crystal  symmetry  theory  elastic constant C44 [GPa]  Poisson's ratio (Hill average)  longitudinal speed of sound in a polycrystal [km/s]  transverse speed of sound in a polycrystal [km/s]  elastic Debye temperature [K]
LaIr2Al2  I4/mmm  MACE-MPA-0 (machine-learned potential)  44.79  0.302  4.058  2.161  268.6